| compound | system | functional | remark | result |
|---|---|---|---|---|
| a free-standing (101) film of 8 cation layers cut from polar orthorhombic (Pca21) HfO2 | polar axis c, with 1 HF taken up on each face per 36 Å² cell | one-shot HSE06 on r2SCAN+rVV10 orbitals and geometries | not checked against measurements; sensitive to the arrangement of H | ΔIP vs. bare film (bulk VBM reference, mean of both surfaces) 1.13 eV |
| H2 adsorbed on Sc/Si-terminated ScSi(010) (axes c < a < b) | - | rev-vdW-DF2 | - | smallest bond length between H of the adsorbate and Sc of the surface 2.28 Å; H-H bond length of the adsorbed species 0.78 Å |